Calculated properties

Q: What does r²SCAN+rVV10 give for a sheet of tungsten telluride (WTe$_{2}$)?
A: The average DOS within approximately ±0.4 eV of the Fermi level is 0.174 states/eV per atom.

Q: What does DFT (r2SCAN) give for the (001) face of Ta$_{3}$Ge$_{4}$Si$_{2}$ (C222) (20.0 Å slab) (remark: doubtful: it includes the strain energy of another functional's geometry)?
A: The surface energy γ is 1.84 J/m2.

Task: estimate the DFT (PBE) result for a Bi dopant on a Sb site (BiSb) in Mg$_{6}$GaSb (Pmm2) (1 out of 4) (remark: doubtful: it includes the strain energy of another functional's geometry).
Answer: substitution energy 0.22 eV

Q: What does DFT (PBE) give for Cs2LaYZn2Te6 (C2/m)?
A: The directionally averaged hole effective mass (harmonic mean) is 0.423 m_e, the Hill shear modulus is 7.59 GPa, the E$_{Hill}$ is 19.75 GPa, the frequency of the highest optical mode at Γ in the computed cell is 183.7 cm⁻¹, the energy of mixing ΔE$_{mix}$ (reference states: CsLaZnTe$_{3}$ and CsYZnTe$_{3}$, both in space group Cmcm) is 0.919 meV/atom and the Poisson's ratio (Voigt–Reuss–Hill average) is 0.301.